Computed values

| Crystal | Space group | Functional | Reflectance (λ = 450 nm) [%] | Reflectance (λ = 550 nm) [%] | Reflectance (λ = 633 nm) [%] | Reflectance (λ = 650 nm) [%] |
|---|---|---|---|---|---|---|
| tetragonal Ni₆WZn | P4/mmm, #123 | r²SCAN | 64 | 63 | 68 | 68 |
| orthorhombic Al₅Cu₃La | Cmcm, #63 | r²SCAN | 61 | 61 | 62 | 63 |